DFT results

- α-cristobalite SiO2(101) with 4.9 single silanols per nm², band of the antisymmetric C-H stretch of CH3 bonded to Ga (4 modes per cell) at the reacting site after the step O-SiMe3* + GaMe3 → O-GaMe2* + SiMe4 (earlier: SiMe3(NMe2) binds at O-H and loses NMe2 as HNMe2), 1.6 nm² cell: r2SCAN+rVV10 (remark: not checked against measurements; the product may have lower forms) IR intensity per cell with the field normal to the surface 13 km/mol
- single W adatom on the Ta_0.75Pb_0.25 top layer of Ta(110): transition-state theory on PBEsol with r2SCAN+rVV10's prefactor (remark: not checked against measurements; the adatom is metastable, as it's lower once it enters or rearranges the surface; the added element's arrangement is assumed) jump rate per path along the easiest diffusion direction at 25 °C 1.4e-15 s⁻¹, jump rate per path along the easiest diffusion direction at 100 °C 4.3e-10 s⁻¹, jump rate per path along the easiest diffusion direction at 250 °C 0.00075 s⁻¹, jump rate per path along the easiest diffusion direction at 400 °C 2.2 s⁻¹
- Al2O3 on cation-terminated In0.5Ga0.5As(001), Ga atom (bonded to 2 O at 1.83 to 1.92 Å and 2 As at 2.46 to 2.53 Å; bonded to the added O; 0.6 Å into the In0.5Ga0.5As from the interface) at a Ga dangling bond (backed by two As and one O) with added OH (charge 0; 0.2 Å into the amorphous Al2O3 from the interface) in a stack: HSE06 ΔSCF (remark: atoms' shifts narrowly missed their lab check; one small model of the interface; the alloy is an ordered stand-in) Ga 2p binding energy shift with respect to the same atom without the defect 0.07 eV
- (111)-oriented aluminum with 14.5 × 10¹⁴ hydrogen atoms/cm² added to its bare surface, recoil ejection of AlH from the surface, AlH with 3 Al-H bonds to the surface given a translational kick straight out along the normal, its Al starting 1.58 Å under the highest atom, in a 0.83 nm² cell at 0 K: r2SCAN meta-GGA mean length of its Al–H bonds with the surface prior to the kick 1.65 angstrom, Al-H bond length within the group before the kick 1.58 angstrom, initial net Bader charge of the group 1.49 e, atoms-in-molecules (AIM) charge on the kicked Al before the impulse 2.18 e, mean Bader charge ⟨q_H⟩ of its bonding partners before the recoil -0.80 e
- amorphous InZnO_x (In/Zn = 5/1), O atom (neighbours In at 2.08 Å (which has 5 O), In at 2.14 Å (6 O), In at 2.21 Å (6 O), In at 2.30 Å (6 O)), non-defective cell, melt-quench realization 5: r2SCAN meta-GGA (remark: not checked against measurements; a learned potential made the glass) O 1s binding energy shift in the initial-state approximation, relative to the O mean in the pristine film 0.18 eV
- bare GeO2(110) in the rutile structure, ordered monolayer of the thiol C18H38S (R-SH → RS* + H*, R = octadecyl, H* on a surface anion): r2SCAN+rVV10 on rev-vdW-DF2 geometries (remark: not checked against measurements; sensitive to the slab's thickness; a small difference, which magnifies errors) energy change per molecule added on taking the packing density from 2.80 to 3.74 per nm² (negative if energy is released) -2.3 eV
- Co at the Σ = 9 (221)[1-10] symmetric tilt grain boundary in fcc Ir, replacing Ir, 1.13 solute atoms per nm²: r2SCAN + Landauer transport (remark: this method missed its lab check on pure metals' clean boundaries; what a magnetic solute adds depends strongly on the functional; may not be converged) spin-up resistance-area product 1.43 fΩ m², spin-down RA product 1.34 fΩ m²
- bimolecular gas-phase exchange AlHCl2 + SiH4 → AlH2Cl + SiH3Cl: transition-state theory with Eckart tunneling on r2SCAN-D4//ωB97X-D3(BJ) (remark: not checked against measurements) log₁₀ of the second-order rate constant (cm³ molecule⁻¹ s⁻¹) in the infinite-pressure limit at 100 °C -23.0, log₁₀ of the second-order rate constant (cm³ molecule⁻¹ s⁻¹) in the infinite-pressure limit at 200 °C -20.9, log₁₀ of the second-order rate constant (cm³ molecule⁻¹ s⁻¹) in the infinite-pressure limit at 300 °C -19.5, log₁₀ of the second-order rate constant (cm³ molecule⁻¹ s⁻¹) in the infinite-pressure limit at 400 °C -18.4
- substrate-free 1L 1T-PtS2 containing an intralayer H interstitial: r2SCAN+rVV10 (remark: the same atoms are lower as another defect; not checked against measurements) formation energy for charge state q = 0, with H2 gas as the source 2.89 eV
- intermediate, Si-N cleavage in Si(OH)3-NHSi(OH)3 by H2PO4⁻ (aq), SiN_x cluster model, 3 further explicit waters, etchant at 1 mol/L, associative path; at this point: adduct: ωB97M-V/SMD//B3LYP-D4 Si-N Wiberg bond order (bond to the leaving group) 0.38, IAO partial charge of the central Si 1.85 e, q_IAO(leaving N) -0.97 e
- beta-silicon nitride, Al_Si–Si_N center, charge +1, spin 1/2, on the N site with 3 Si at a mean 1.73 Å, about C1 symmetry, nucleus: N with 2 Si at 1.70 to 1.71 Å and 1 Al at 1.78 Å, 2.94 Å from the atom with the most spin: HSE06 hybrid DFT (remark: this charge is never the stable one; the sign means little, as η is near 1) quadrupolar coupling constant C_Q for nitrogen-14 1.25 MHz, quadrupolar asymmetry parameter η_Q 0.91
- gas-phase oxidative addition of CH3CH2I to IrCl(CO)2 to form Ir(C2H5)ClI(CO)2: ωB97M-V//ωB97X-D3(BJ) Eckart transmission coefficient for the highest-energy transition state at 100 °C 1.1, Eckart transmission coefficient for the highest-energy transition state at 200 °C 1, Eckart transmission coefficient for the highest-energy transition state at 300 °C 1, Eckart transmission coefficient for the highest-energy transition state at 400 °C 1
- disilicon dinitride oxide (space group Cmc2_1), F_O defect, M_tot = 1 μ_B at q = 0, M_tot = 0 μ_B at q = -1, metastable state at q = 0: DD-r2SCAN (remark: one charge is never the lowest (negative U); it has rearranged away from the named sites; one vibration describes it poorly; from an extrapolated curve; such barriers missed their lab check, and real ones can be far lower) ΔE_b for hole capture, q = -1 (classical, from potential energy curves along the configuration coordinate) 0.96 eV
- zircon-type ZrSiO4, H_i–H_i center, charge -1, spin 1/2, about C1 symmetry, nucleus: O with 1 Si at 1.61 Å and 2 Zr at 2.18 to 2.19 Å, 2.19 Å from the atom with the most spin: HSE06 hybrid DFT (remark: this charge is never the stable one) ¹⁷O principal hyperfine coupling constant (smallest in magnitude) 1.50 MHz, ¹⁷O principal hyperfine coupling constant (middle by magnitude) 5.95 MHz, ¹⁷O principal hyperfine coupling constant (largest in magnitude) 6.34 MHz, core spin-polarisation contribution to A_iso(¹⁷O) 0.52 MHz
- cubic diamond (carbon), Pd_C defect, charge -1, spin 3/2, about Td symmetry, nucleus: C with 4 C at 1.54 to 1.56 Å, 2.96 Å from the atom with the most spin, mean of 12 alike: HSE06 hybrid DFT smallest-magnitude principal component of the carbon-13 HFC tensor 3.55 MHz, intermediate-magnitude principal value of the ¹³C hyperfine tensor 4.51 MHz, largest-magnitude principal component of the carbon-13 HFC tensor 4.99 MHz, core spin-polarisation contribution to the ¹³C Fermi contact term -0.66 MHz
- solid Cr(C2HF2N)(CO)5 (C2HF2N has SMILES [C-]#[N+]C(F)F), molecular crystal, space group P-1, Z = 2 in the primitive cell: PBE0-D4//rev-vdW-DF2 (remark: the same calculation in rev-vdW-DF2 missed its lab check on differences between like compounds) sublimation energy excluding zero-point and thermal contributions 87.5 kJ/mol, enthalpy of sublimation at 298 K 81.6 kJ/mol, DFT-D4 dispersion term in the electronic sublimation energy 88.8 kJ/mol